Computed values

Formula	System	Method	Remark	Shortest Cl-Si distance (adsorbate Cl, surface Si) [Å]	Shortest Cl-Co distance (adsorbate Cl, surface Co) [Å]
Cl_ad on the Si-terminated CoSi₂(111) slab already carrying 6.3 I adatoms per nm²	supercell area of 1.12 nm²	rev-vdW-DF2	the layer has a lower arrangement that the search missed	2.16	2.40